Simulation summary

Compound  Space group  System  Method  Remark  Result
Cr2FeAl  #47  +2.4% biaxial strain parallel to (001), zero out-of-plane strain  DFT (PBEsol)  doubtful  average nearest-neighbor distance ⟨dNN⟩ 2.476 Å; smallest first-neighbour distance of aluminum 2.476 Å; first-shell Al bond distance (max.) 2.964 Å
Sn4PbSi3  #160  -  hybrid DFT (HSE06)  -  calculated bandgap energy 0.00 eV